{"formula": "zirconium silicate", "sg": "I4_1/amd", "case": "Cl interstitial migration, path: the lowest for long-range travel along one line, charge +1", "xc": "HSE06", "remark": "a rival form or path lies close; not checked against measurements", "migration volume (positive if pressure raises the barrier) [Å³]": 3.7, "slope of the migration barrier with tensile biaxial strain in the (001) plane [meV/%]": -125, "slope of the migration barrier with tensile strain under uniaxial stress along [100] (minimum over orientations) [meV/%]": -189, "slope of the migration barrier with tensile strain under uniaxial stress along [100] (maximum over orientations) [meV/%]": 69}